Calculated properties

MgGa2HfO6 in R3 (+3% uniaxial strain along [0001], other dimensions held) was studied in MACE-MPA-0+D3(BJ) (machine-learned potential), where its energy relative to the unstrained cell equals 7.316 meV/atom and its uniaxial stress, positive in tension equals 7.271 GPa.